B2 Ba1 S4 (Cc) by DFT-r2SCAN (remark: without LO-TO splitting) -> highest phonon wavenumber at q = 0 (without LO–TO splitting) 907 1/cm